DFT results

| Formula | Space group | System | Functional | Remark | Energy of formation [eV per atom] |
|---|---|---|---|---|---|
| Sn5O6 | P21/c | - | r2SCAN+rVV10 | - | -1.56 |
| BiLaO2Te | I4/mmm | random alloy | r2SCAN meta-GGA | - | -2.12 |
| Sr2Co0.75Ca0.25WO6 | P-1 | random alloy | r2SCAN+U | - | -2.73 |
| Bi4Te2.25Se0.75 | R-3m | random alloy | r2SCAN+rVV10 | - | -0.22 |
| Mg0.629Cd0.371Te | F-43m | random alloy | r2SCAN+rVV10 | - | -0.84 |
| SrNi4O8 | R-3m | - | r2SCAN+U | - | -1.26 |
| RuAg2NaBr8 | P2/m | - | r2SCAN+rVV10 | - | -0.59 |
| silver indium diphosphate | P2_1/c | - | r2SCAN meta-GGA | - | -2.04 |
| Ir0.254Cu0.746 | Fm-3m | random alloy | r2SCAN meta-GGA | - | 0.07 |
| MoS0.75Se1.25 | P6_3/mmc | random alloy | r2SCAN+rVV10 | - | -0.84 |
| La0.508Ca0.492 | Fm-3m | random alloy | r2SCAN meta-GGA | - | 0.07 |
| In0.75Ga1.25O3 | R-3c | random alloy | r2SCAN meta-GGA | - | -1.94 |
| chernovite (yttrium arsenate) | - | - | r2SCAN meta-GGA | - | -2.62 |
| X1-lanthanum oxyorthosilicate | - | - | r2SCAN meta-GGA | - | -3.60 |
| Po0.743Zr0.257O2 | Fm-3m | random alloy | r2SCAN meta-GGA | The cell didn't keep the structure that is given, since its atoms moved up to 0.9 Å from their sites, so its values are those of a distorted form | -1.72 |
| NbCrGaO6 | P4_2nm | - | r2SCAN meta-GGA | - | -2.37 |